{"compound": "clean p(2×2)-reconstructed Si₀.₅Ge₀.₅(100) surface with asymmetric dimers", "system": "surface Si atom (bonded to Si and 2 Ge, and to Cl of the adsorbate; 0.7 Å below the adsorbate-free surface's top heavy atom) beside intact adsorbed HfCl4, areal coverage of 0.82 per square nanometer", "method": "r2SCAN ΔSCF on r2SCAN+rVV10 geometries", "remark": "its lab check passed, but had no case like this; one random arrangement of the alloy", "Si 2p3/2 binding energy (referenced to the vacuum level of the adsorbate-free surface, calibrated to one measured line) [eV]": 104.88, "Si 2p3/2 CLS relative to the substrate component [eV]": 0.67, "Si 2p3/2 BE shift from the substrate line (initial-state part only) [eV]": 0.60, "final-state component of the Si 2p3/2 CLS (referenced to the substrate line) [eV]": 0.07}
{"compound": "clean β-Si₃N₄(0001) slab", "system": "surface Si atom (bonded to 4 N; 0.5 Å below the adsorbate-free surface's top heavy atom) beside reacted CHF3 (split into CHF (on N) and 2 × F (on Si)), areal coverage of 0.67 per square nanometer", "method": "PBEsol ΔSCF on r2SCAN+rVV10 geometries", "remark": "its lab check passed, but had no case like this; the surface is metastable, as it has a lower form; other products may be lower; less sure, as electrons probably drifted into a level that the hole pulls down", "Si 2p3/2 binding energy (referenced to the vacuum level of the adsorbate-free surface, calibrated to one measured line) [eV]": 108.02, "Si 2p3/2 CLS relative to the substrate component [eV]": 1.30}
{"compound": "bare Si(111), with adatoms and rest atoms (2×2)", "system": "surface Si atom (bonded to 3 Si, and to Ga of the adsorbate; 1.1 Å below the adsorbate-free surface's top heavy atom) beside reacted GaMe3 (split into C2H6Ga (on Si) and CH3 (on Si)), coverage 0.65 per nm²", "method": "PBEsol ΔSCF on r2SCAN+rVV10 geometries", "remark": "its lab check passed, but had no case like this; the real surface's full reconstruction is left out; other products may be lower", "Si 2p3/2 binding energy (referenced to the vacuum level of the adsorbate-free surface, calibrated to one measured line) [eV]": 104.06, "Si 2p3/2 CLS relative to the substrate component [eV]": -0.17}